Relaxed structures from a DFT study of perovskite BaZrO3 with 1 Zn for Zr and 2 Ta for Zr in 8 formula units; lowest arrangement found, stress-free

They can include metastable forms, forms that only their symmetry keeps from distorting, and reference structures, such as a clean host or a free molecule. Many lattices were held, and may come from another functional. Learned potentials proposed many of the starting structures, and made any amorphous part.

A crystal, started in the perovskite structure (Ba8Ta2ZnZr5O24), loosely relaxed in PBEsol with the lattice free:
{"group": "P4/mmm", "cell": {"a": 8.272, "c": 8.322}, "sites": [["Ba", "8r", 0.2586, 0.2586, 0.2586], ["O", "2g", 0, 0, 0.2595], ["O", "2h", 0.5, 0.5, 0.2347], ["O", "4i", 0, 0.5, 0.2492], ["O", "4l", 0, 0.2502, 0], ["O", "4m", 0, 0.2412, 0.5], ["O", "4n", 0.2567, 0.5, 0], ["O", "4o", 0.2466, 0.5, 0.5], ["Ta", "1b", 0, 0, 0.5], ["Ta", "1c", 0.5, 0.5, 0], ["Zn", "1d", 0.5, 0.5, 0.5], ["Zr", "1a", 0, 0, 0], ["Zr", "2e", 0, 0.5, 0.5], ["Zr", "2f", 0, 0.5, 0]]}

A crystal, started in the perovskite structure (Ba8Ta2ZnZr5O24), relaxed in PBEsol with the lattice free:
{"group": "P4/m", "cell": {"a": 8.297, "c": 8.263}, "sites": [["Ba", "8l", 0.2414, 0.7575, 0.2441], ["O", "2g", 0, 0, 0.2496], ["O", "2h", 0.5, 0.5, 0.2474], ["O", "4i", 0, 0.5, 0.2431], ["O", "4j", 0.0057, 0.7358, 0], ["O", "4j", 0.244, 0.494, 0], ["O", "4k", 0.023, 0.2515, 0.5], ["O", "4k", 0.2487, 0.525, 0.5], ["Ta", "2e", 0, 0.5, 0], ["Zn", "1a", 0, 0, 0], ["Zr", "1b", 0, 0, 0.5], ["Zr", "1c", 0.5, 0.5, 0], ["Zr", "1d", 0.5, 0.5, 0.5], ["Zr", "2f", 0, 0.5, 0.5]]}

A crystal, started in the perovskite structure (Ba8Ta2ZnZr5O24), relaxed in r2SCAN+rVV10 with the lattice free:
{"group": "P4/mmm", "cell": {"a": 8.334, "c": 8.271}, "sites": [["Ba", "8r", 0.2422, 0.2422, 0.2449], ["O", "2g", 0, 0, 0.2489], ["O", "2h", 0.5, 0.5, 0.2471], ["O", "4i", 0, 0.5, 0.2425], ["O", "4l", 0, 0.2651, 0], ["O", "4m", 0, 0.2514, 0.5], ["O", "4n", 0.2436, 0.5, 0], ["O", "4o", 0.2487, 0.5, 0.5], ["Ta", "2f", 0, 0.5, 0], ["Zn", "1a", 0, 0, 0], ["Zr", "1b", 0, 0, 0.5], ["Zr", "1c", 0.5, 0.5, 0], ["Zr", "1d", 0.5, 0.5, 0.5], ["Zr", "2e", 0, 0.5, 0.5]]}

A crystal, started in the perovskite structure (Ba8Ta2ZnZr5O24), relaxed in LDA with the lattice free:
{"group": "P4/m", "cell": {"a": 8.224, "c": 8.208}, "sites": [["Ba", "8l", 0.2413, 0.7575, 0.2436], ["O", "2g", 0, 0, 0.2491], ["O", "2h", 0.5, 0.5, 0.2476], ["O", "4i", 0, 0.5, 0.2432], ["O", "4j", 0.0066, 0.7369, 0], ["O", "4j", 0.2441, 0.4929, 0], ["O", "4k", 0.0283, 0.2514, 0.5], ["O", "4k", 0.2487, 0.5309, 0.5], ["Ta", "2e", 0, 0.5, 0], ["Zn", "1a", 0, 0, 0], ["Zr", "1b", 0, 0, 0.5], ["Zr", "1c", 0.5, 0.5, 0], ["Zr", "1d", 0.5, 0.5, 0.5], ["Zr", "2f", 0, 0.5, 0.5]]}
